{"compound": "incorporated water (one molecule, as H2O or two hydroxyls) in amorphous In-Ga-Zn-O with [In]:[Ga]:[Zn] = 2:1:3", "system": "at a site beside a void where it rests at charge 0 as two hydroxyls, with O bonded to Zn at 2.03 Å, Zn at 2.23 Å, In at 2.27 Å, and O bonded to Ga at 1.89 Å, Zn at 1.99 Å, Zn at 2.20 Å, Fermi level at the conduction band minimum, against water vapour", "method": "DD-PBE0", "remark": "a learned potential made the glass; not checked against measurements, and a related check on crystals missed; without dispersion; one site in one model; includes a lasting rearrangement of the glass", "defect formation energy, q = 0 [eV]": -1.32}
{"compound": "adsorbed SiCl2F on Si-terminated C54-TiSi2(111)", "method": "RPBE//rev-vdW-DF2", "remark": "the same calculation in rev-vdW-DF2 missed its lab check", "energy of formation from HF(g), SiH4(g), HCl(g) and H2(g) [eV]": -2.54}